DFT results

ωB97M-V//ωB97X-D3(BJ) predicts that gaseous ZrF3(AsH3) (name: (arsine)trifluorozirconium) (remark: not checked against measurements) has an AEA of 0.70 eV.

PBE0-D3(BJ)//ωB97X-D3(BJ) predicts that gaseous SiF2BrI (name: bromodifluoroiodosilane) (remark: not checked against measurements) has an AEA of 1.25 eV and a negative-ion vertical detachment energy of 2.84 eV.

PBE0-D3(BJ)//ωB97X-D3(BJ) predicts that gaseous Mn(O2CH)2 (name: bis(formato)manganese) (remark: not checked against measurements; a ground state's spin is unsure) has an AEA of 0.57 eV and a negative-ion vertical detachment energy of 1.69 eV.

r²SCAN-D4//ωB97X-D3(BJ) gives gaseous SbH2Ph (name: dihydrido(phenyl)antimony) (remark: not checked against measurements; the ion is at best metastable) an AEA of -0.16 eV and a negative-ion vertical detachment energy of 0.86 eV.

B2GP-PLYP-D3(BJ)//ωB97X-D3(BJ) predicts that gaseous Sb(NMe2)3 (name: tris(dimethylamido)antimony) (remark: not checked against measurements; the ion is at best metastable) has an AEA of -0.29 eV and a negative-ion vertical detachment energy of 0.66 eV.

CCSD(T)//ωB97X-D3(BJ) predicts that gaseous CF3OCHF2 (name: difluoromethyl trifluoromethyl ether) (remark: not checked against measurements) has an adiabatic electron affinity (anion is a weakly bound complex of fragments) of 0.44 eV and a negative-ion vertical detachment energy (ion made up of loosely held fragments) of 5.65 eV.

ωB97M-V//ωB97X-D3(BJ) predicts that gaseous WO(OEt)2 (name: diethoxooxotungsten) (remark: not checked against measurements) has an AEA of 0.47 eV.

ωB97M-V//ωB97X-D3(BJ) gives gaseous FeCpH(CO)2 (name: dicarbonyl(cyclopentadienyl)hydridoiron) (remark: not checked against measurements; the double hybrid and the other functionals disagree) an AEA of 0.13 eV.

B2GP-PLYP-D3(BJ)//ωB97X-D3(BJ) gives gaseous SbH2(SiMe3) (name: dihydrido(trimethylsilyl)antimony) (remark: not checked against measurements; the ion is at best metastable) an AEA of -0.55 eV and a negative-ion vertical detachment energy of 0.86 eV.

B2GP-PLYP-D3(BJ)//ωB97X-D3(BJ) gives gaseous MoO2(acac) (name: (acetylacetonato)dioxomolybdenum) (remark: not checked against measurements; a ground state's spin is unsure) an AEA of 1.22 eV and a negative-ion vertical detachment energy of 1.45 eV.

PBE0-D3(BJ)//ωB97X-D3(BJ) gives gaseous SnMe3(SiMe3) (name: trimethyl(trimethylsilyl)tin) (remark: not checked against measurements; the ion is at best metastable) an AEA of -0.55 eV and a negative-ion vertical detachment energy of 0.58 eV.

CCSD(T)//ωB97X-D3(BJ) predicts that gaseous AsMe2(SMe) (name: (methanethiolato)dimethylarsine) (remark: not checked against measurements; the ion is at best metastable) has an AEA of -0.19 eV and a negative-ion vertical detachment energy of 0.93 eV.

ωB97M-V//ωB97X-D3(BJ) gives gaseous ZnH(NiPr2) (name: (diisopropylamido)hydridozinc) (remark: not checked against measurements; the ion is at best metastable) an AEA of -0.38 eV and a negative-ion vertical detachment energy of 0.64 eV.

PBE0-D3(BJ)//ωB97X-D3(BJ) predicts that gaseous (CF3)2CO (name: hexafluoroacetone) (remark: this method's mean absolute error is over its lab check's limit) has an AEA of 1.50 eV.

r²SCAN-D4//ωB97X-D3(BJ) predicts that gaseous C2H5I (name: iodoethane) (remark: not checked against measurements) has an adiabatic electron affinity (anion is a weakly bound complex of fragments) of 0.97 eV and a negative-ion vertical detachment energy (ion made up of loosely held fragments) of 2.96 eV.

r²SCAN-D4//ωB97X-D3(BJ) predicts that gaseous Al(iBu)3 (name: triisobutylaluminium (TIBA)) (remark: not checked against measurements; the ion is at best metastable) has an AEA of 0.26 eV and a negative-ion vertical detachment energy of 1.01 eV.

ωB97M-V//ωB97X-D3(BJ) gives gaseous TaCl3(O2CH) (name: trichloro(formato)tantalum) (remark: not checked against measurements; a ground state's spin is unsure) an AEA of 1.74 eV.

B2GP-PLYP-D3(BJ)//ωB97X-D3(BJ) gives gaseous ZrMeCl2 (name: dichloro(methyl)zirconium) (remark: not checked against measurements; a ground state's spin is unsure) an AEA of 1.07 eV and a negative-ion vertical detachment energy of 1.12 eV.

PBE0-D3(BJ)//ωB97X-D3(BJ) predicts that gaseous GaMe2(CH2tBu) (name: dimethyl(neopentyl)gallium) (remark: not checked against measurements; the ion is at best metastable) has an AEA of -0.04 eV and a negative-ion vertical detachment energy of 0.79 eV.

B2GP-PLYP-D3(BJ)//ωB97X-D3(BJ) predicts that gaseous Ta(NH2)4 (name: tetraamidotantalum) (remark: not checked against measurements; the ion is at best metastable) has an AEA of -0.18 eV and a negative-ion vertical detachment energy of 0.58 eV.

ωB97M-V//ωB97X-D3(BJ) gives gaseous CH3Si(CH2)CH3 (remark: not checked against measurements; the ion is at best metastable) an AEA of -0.22 eV.

r²SCAN-D4//ωB97X-D3(BJ) gives gaseous SiMe2(nPr) (name: dimethyl(propyl)silicon) (remark: this method's mean absolute error is over its lab check's limit) an AEA of 0.79 eV.

PBE0-D3(BJ)//ωB97X-D3(BJ) predicts that gaseous ZnCpMe (name: (cyclopentadienyl)(methyl)zinc) (remark: not checked against measurements; the ion is at best metastable) has an adiabatic electron affinity (anion optimises to a rearranged structure) of -0.14 eV and a vertical detachment energy (VDE) of the structurally rearranged anion of 0.87 eV.

B2GP-PLYP-D3(BJ)//ωB97X-D3(BJ) gives gaseous ZnMe(hmds) (name: (bis(trimethylsilyl)amido)(methyl)zinc) (remark: not checked against measurements; the ion is at best metastable) an AEA of -0.16 eV and a negative-ion vertical detachment energy of 0.99 eV.